Calculated properties

formula & symmetry & system & theory & remark & result \\
\hline
a-InGaZnO₄ & - & Ga atom (bonded to 4 O; 2.86 Å from the defect) at interstitial H (charge +1; as a hydroxyl; nearest metals Ga at 2.5 Å, Ga at 2.6 Å, In at 2.6 Å, Ga at 2.9 Å and Zn at 3.1 Å) & LAK on r²SCAN geometries & such values missed their lab check; a learned potential made the glass & quadrupole coupling C_Q of ⁷¹Ga -10.7 MHz \\
α-cristobalite SiO₂(101) surface with 4.9 single silanol groups per nm² & - & Si atom (in C4H11OSi; bonded to O and 2 C, and to O of the surface) of the adsorbed product of the step O-H* + SiMe3(OEt) → O-SiMe2(OEt)* + CH4, surface coverage 0.61 nm⁻² & r²SCAN on r²SCAN+rVV10 geometries & the product may have lower forms & Bader charge of Si (ground state) 3.00 e; Bader charge of Si (with the core hole, counting its charge) 2.58 e; adsorbate's gain of Bader electrons with the core hole (which overstates the charge transfer) 0.20 \\
bare W(110) & - & reaction SiPh(OMe)3 → C9H13O3Si* + H* (by C-H scission; SiPh(OMe)3 = trimethoxy(phenyl)silane), 1.13 nm² cell & r²SCAN+rVV10 & crowded by its periodic images & C-H distance at the transition state (a bond that the reaction breaks) 1.70 Å; lower bound on the transition state's imaginary frequency 1082 cm-1 \\
gaseous Zr(NEt2)2⁻ & - & doublet, anion of: bis(diethylamido)zirconium & ωB97X-D3(BJ) & - & zero-point energy 7.506 eV \\
amorphous oxide of In and Ga in the atomic ratio 2:1 & - & O atom (bonded to 3 In and 1 Ga at 2.00 to 2.27 Å), melt-quench model no. 2, without defects & LAK on r²SCAN geometries & such values missed their lab check; a learned potential made the glass & quadrupole coupling C_Q of ¹⁷O -1.78 MHz \\
aqueous cleavage of the Ge-O bond of Ge(OH)3-OSiH3 (a cluster model of SiGe's oxide) by HF2⁻ with NH4⁺ & - & explicit solvation by 3 extra waters, 1 molar etchant in preassociated form, associative channel & LC-ωPBE-D3(BJ)/SMD//B3LYP-D4 & this method missed its lab check & Gibbs energy of the reactant complex relative to the separated reactants (25 °C) 19.6 kJ/mol; Gibbs energy of the first transition state relative to the separated reactants (Ge-F forms, 25 °C) 32.8 kJ/mol; Gibbs energy of the first intermediate relative to the separated reactants (adduct, 25 °C) 14.7 kJ/mol; Gibbs energy of the second intermediate relative to the separated reactants (adduct, 25 °C) 22.6 kJ/mol; Gibbs energy of the product complex relative to the separated reactants (25 °C) 2.2 kJ/mol \\
monoclinic hafnium dioxide & P2₁/c & Y_Hf-V_O pair, charge 0, spin 1/2, on the O site with 3 Hf at a mean 2.08 Å, about C1 symmetry, nucleus: O with 3 Hf at 2.04 to 2.18 Å, 3.73 Å from the atom with the most spin & DD-PBE0 on HSE06 geometries & - & isotropic ¹⁷O hyperfine coupling a -8.81 MHz; axial ¹⁷O hyperfine coupling b (A∥ = a + 2b) -1.59 MHz; quadrupole coupling eQVzz/h of ¹⁷O 1.17 MHz; net spin on the atom (in its Voronoi cell) 0.037 electrons \\
hexafluoroacetylacetone (enol) adsorbed on Ge(100)-(2×1), with one Cl on each dimer atom & - & not dissociated, surface concentration 0.78E14 cm-2 & ωB97M-V//r²SCAN+rVV10 & not checked against measurements & adsorption energy (negative if bound) -0.42 eV \\
AuAl & P21/m & Au on Al's site, the 2e Al site whose nearest neighbor is Au at 2.61 Å, cell with β = 92° & RPBE + defect scattering theory & not checked against measurements & residual resistivity in the dilute limit (averaged over directions) 7.80 μΩ cm per at.% \\
4H-carborundum & P6₃mc & Cᵢ defect, 4H polytype, charge -1, spin 1/2, about Cs symmetry, nucleus: C with 4 Si at 1.85 to 1.89 Å, 2.8 Å from the atom with the most spin, mean of 2 alike & HSE06 & - & isotropic ¹³C hyperfine coupling a 15.2 MHz; axial ¹³C hyperfine coupling b (A∥ = a + 2b) 1.95 MHz; net spin on the atom (in its Voronoi cell) 0.018 electrons; net s spin on the atom (in its PAW sphere) 0.002 electrons; net p spin on the atom (in its PAW sphere) 0.009 electrons \\
beta-Si₃N₄ (0001) surface, 6.0 NH₂/nm² + 6.0 NH/nm² & - & reaction N-AlEt2* + NH3 → N-AlEt(NH2)* + C2H6 (co-reactant's ligand exchange; following N-H* + AlEt3 → N-AlEt2* + C2H6; the grafted Al is bonded to one N and two NH2 of the surface), A = 1.50 nm² per surface cell & transition-state theory on r²SCAN+rVV10 & this method missed its lab check on barriers; a higher saddle may lie on the way; a lower path may exist & log10 of the rate of crossing the barrier in s⁻¹ (from the gas at 1 Torr, per free site, 100 °C) -16.2; log10 of the rate of crossing the barrier in s⁻¹ (from the gas at 1 Torr, per free site, 200 °C) -12.3; log10 of the rate of crossing the barrier in s⁻¹ (from the gas at 1 Torr, per free site, 300 °C) -9.8; log10 of the rate of crossing the barrier in s⁻¹ (from the gas at 1 Torr, per free site, 400 °C) -7.9; log10 of the rate constant of crossing the barrier in s⁻¹ (from the adsorbed state, 100 °C) -10.4; log10 of the rate constant of crossing the barrier in s⁻¹ (from the adsorbed state, 200 °C) -5.7 \\
β-moly disilicide & P6₂22 & Ge_Si defect, at the chemical-potential limit giving the lowest formation energy, Δμ(Ge) = -0.11 eV, Δμ(Si) = -0.49 eV (elemental references) & r²SCAN with HSE06 band edges & an unsure finite-size correction; the defect may not keep this charge in a larger cell; not checked against measurements & formation energy with Fermi level at valence band top (charge -2) 2.30 eV \\
polar orthorhombic HfO₂ (space group 29) with a cation-site Sn fraction of 6.25% & - & biaxially strained (+2%) (111) film, one Hf₃₀Sn₂O₆₄ special quasi-random supercell, monodomain state, direction 1 the long axis and direction 3 the polar axis, with P measured from fluorite & r²SCAN & not checked against measurements & elastic constant C44 90 GPa; elastic constant C55 54 GPa; elastic constant C66 110 GPa \\
IrCl(CO) on Ir(111) with 3.9 preadsorbed CO per nm² & - & in-plane cell area 1.03 nm² & rev-vdW-DF2 & - & shortest bond from adsorbate Ir to surface Ir 2.53 Å; shortest bond from adsorbate C to surface Ir 2.02 Å; Ir-C bond length within the adsorbate 1.97 Å; C-O bond length within the adsorbate 1.19 Å; Ir-Cl bond length within the adsorbate 2.21 Å \\
SiH₂I_ad → SiHI_ad + H_ad on IrSi (011) (Si-terminated, axes b < a < c) & - & - & optB88-vdW//rev-vdW-DF2 & the same calculation in rev-vdW-DF2 missed its lab check & activation barrier from the adsorbed reactant 0.22 eV \\
Si(100)-(2×1), with one H on each dimer atom & - & full inhibitor layer of acetylacetone (enol) (bound by Hacac + H* → C5H7O2* + H2), 1.18 nm² cell, 3.4 molecules per nm² & rev-vdW-DF2//r²SCAN+rVV10 & r2SCAN+rVV10 missed its lab check on layers' densities and losses; this layer may not form & mean reaction energy per molecule -0.31 eV; reaction energy of putting back the most weakly held molecule -0.19 eV \\